Simulation summary

When Ar at an interstitial site in Ti₂Ge₃Si in C222₁ is calculated with r²SCAN (remark: with one Ge atom pushed out of its site), the volume that one added Ar atom takes up is 40.7 Å³.